[B2GP-PLYP-D3(BJ)//ωB97X-D3(BJ)] reaction SiCl(OH)₂(g) + e⁻ → Si(OH)₂⁺(g) + Cl⁻(g) + e⁻ (remark: not checked against measurements): thermochemical threshold energy at 0 K = 8.19 eV
[LAK ΔSCF on r²SCAN geometries] amorphous InGaZnO₄, In atom (neighbours O at 2.09, 2.10, 2.11, 2.11 and 2.18 Å; nearest metal In at 3.05 Å; 2.42 Å from the defect) at an O vacancy (charge +2; the missing O was bonded to 2 In, 1 Ga and 1 Zn; nearest metals Ga at 2.2 Å, Zn at 2.4 Å, In at 2.4 Å, In at 3.0 Å and Zn at 3.4 Å) (remark: not checked against measurements; a learned potential made the glass; without the cell's charged background, about 0.2 eV higher per unit of positive charge): core-level In 3d binding-energy shift (relative to its element's mean in the defect-free film) = 0.10 eV
[LDA] bilayer of MoSSe (S-Mo-Se from the bottom) sliding from AbA BcB to AbA CaC stacking, sites lettered from the bottom, anions in capitals (remark: not checked against measurements; the LDA lacks long-range dispersion): interlayer binding energy (in AbA BcB stacking) = 13.70 meV/Å²
[a collision-limit estimate on ωB97M-V//PBE0-D3(BJ)] gas-phase reaction BMe(OH)2 → BMe(OH) + OH (remark: not checked against measurements): log10 of an upper bound on the high-pressure rate constant in s⁻¹ (200 °C) = -49.9, log10 of an upper bound on the high-pressure rate constant in s⁻¹ (300 °C) = -37.9, log10 of an upper bound on the high-pressure rate constant in s⁻¹ (400 °C) = -29.6
[ωB97M-V//ωB97X-D3(BJ)] gaseous Ru(dmae), name: (2-dimethylaminoethoxo)ruthenium (remark: a ground state's spin is unsure): ground-state spin multiplicity = 2
[rev-vdW-DF2//r²SCAN+rVV10] clean Co(0001), reaction HfCl4 → HfCl3* + Cl*, 0.84 nm² cell (remark: not checked against measurements): reaction energy (from the separated reactants to the adsorbed products) = -1.85 eV
[LAK on r²SCAN geometries] amorphous In-Ga-Zn oxide (In:Ga:Zn = 2:1:1), In atom (bonded to 5 O; to 6 O without the defect; 3.33 Å from the defect) at an O vacancy holding one H (charge +1; as H on metal; the missing O was bonded to 3 In and 1 Ga; nearest metals In at 2.0 Å, Ga at 2.0 Å, In at 2.7 Å, In at 3.3 Å and Ga at 3.6 Å) (remark: such values missed their lab check, which had only other elements; a learned potential made the glass): quadrupole coupling C_Q of ¹¹⁵In = -310 MHz
[rev-vdW-DF2] H atom adsorbed on Rh(111) at a H precoverage of 6.0 nm⁻², 1.01 nm² cell: net Bader charge on the adsorbate = -0.15 e, work function change on adsorption = 0.00 eV, highest harmonic wavenumber of the adsorbate = 1133 cm-1